{"compound": "Pt4Ta3", "space_group": "I4/mmm", "method": "DFT-PBEsol", "elastic constant C33 [GPa]": 420.5, "elastic constant C44 [GPa]": 125.2, "Poisson's ratio (Hill average)": 0.354}